According to r2SCAN meta-GGA, Al2ZrSr2BaO9 [P-3m1, No. 164] ((0001) plane strained biaxially by +0.5%) has a calculated energy gap of 0.0 eV.
According to HSE06 hybrid DFT, Ca5MgSSe5 [Cm] has a calculated energy gap of 3.2 eV.
According to HISS, NbHf2CN [R3m, No. 160] has a calculated energy gap of 0.0 eV.
According to HSE12, TiNiRu5 [P4/mmm] has a calculated energy gap of 0.0 eV.